Computed values

| crystal | system | theory | result |
|---|---|---|---|
| Ir(acac)3 adsorbate on the (111) face of Ir bearing an adlayer of 15.5 silicon atoms per square nanometer | 1.61 nm² cell, acac: acetylacetonate | rev-vdW-DF2 | longest C-C bond length within the adsorbate 1.50 Å; longest Ir-O bond length within the adsorbate 2.01 Å; longest C-O bond length within the adsorbate 1.29 Å |
| gaseous Cu(OEt) | name: ethoxocopper | ωB97M-V//ωB97X-D3(BJ) | change in the cation's energy on relaxing from the neutral's geometry -0.15 eV; change in the anion's energy on relaxing from the neutral's geometry -0.08 eV |